First-principles data

Within r2SCAN+rVV10, Ag3SbTe3 (space group R-3) is found to have a formation energy of -0.1 eV per atom.

ScW23Rh48 (space group Pm) (no spin) was studied in r²SCAN, where its formation energy equals -0.3 eV per atom.

Bi3Ta12NbO36 (space group P1) was studied in r²SCAN, where its formation energy equals -2.8 eV per atom.

Mg27TeSe26 (space group Fm-3m) was studied in r2SCANh, where its formation energy equals -1.5 eV per atom.

Ag3AsS4 (silver tetrathioarsenate) (space group P-43m) was studied in r²SCAN, where its formation energy equals -0.1 eV per atom.

PdTl (space group P63/mmc) was studied in r²SCAN, where its formation energy equals -0.2 eV per atom.

Zr4CoBi2 (space group I4/mcm) was studied in r²SCAN, where its formation energy equals -0.4 eV per atom.

Within r²SCAN, CuAl3P2Se2 (space group P-4m2) is found to have a formation energy of -0.7 eV per atom.

LaCu6Si2 (space group P4/mmm) was studied in r²SCAN, where its formation energy equals -0.3 eV per atom.

Within r²SCAN, MgHf3N4 (space group C2/m) is found to have a formation energy of -1.8 eV per atom.

Within r²SCAN, ScTaC (space group Pmmn) is found to have a formation energy of -0.6 eV per atom.

Sr23CuZr3NbO32 (space group Amm2) (no spin) was studied in r²SCAN, where its formation energy equals -3.1 eV per atom.

HfBi4 (space group P4/mcc) was studied in r2SCAN+rVV10, where its formation energy equals 0.0 eV per atom.

Within r2SCAN+rVV10, Ho2Se3 (space group Fddd) is found to have a formation energy of -2.2 eV per atom.

Within r2SCAN+rVV10, PmAgGa3 (space group I-4m2) is found to have a formation energy of -0.6 eV per atom.

full-Heusler Sr2AuBi was studied in r2SCAN+rVV10, where its formation energy equals -1.0 eV per atom.

Mn5Fe (space group P-3m1) was studied in r²SCAN, where its formation energy equals 0.1 eV per atom.

wolframite-type nickel(II) molybdate (space group P2/c) was studied in r²SCAN, where its formation energy equals -1.8 eV per atom. When NiMoO4 (C2/m) is measured, the formation enthalpy is -251.3 kcal/mol (298 K).

Ti53AgC27N27 (space group P1) was studied in r²SCAN, where its formation energy equals -1.4 eV per atom.

SnO2 (tin(IV) oxide) (space group P3221) was studied in r²SCAN, where its formation energy equals -1.4 eV per atom. Experimentally, SnO2 (rutile, P42/mnm) has a formation enthalpy of -138.8 kcal/mol.

Rb2Pd2Hg (space group R-3m) was studied in r2SCAN+rVV10, where its formation energy equals -0.1 eV per atom.

Within PBEsol, Y8As4S3 (space group C2/m) is found to have a formation energy of -1.7 eV per atom.

Within rev-vdW-DF2, HgAl2Se2 (space group R-3m) is found to have a formation energy of -0.6 eV per atom.

Within r2SCAN+rVV10, Sr9Sn3O2 (space group P4/mmm) is found to have a formation energy of -1.4 eV per atom.